| formula | space group | system | method | remark | surface energy [J/m²] |
|---|---|---|---|---|---|
| Zn2Au5 | C2/c | (001) surface plane, 3.7-Å-thick slab | r2SCAN+D3(BJ)-ATM | doubtful: it includes the strain energy of another functional's geometry | 1.15 |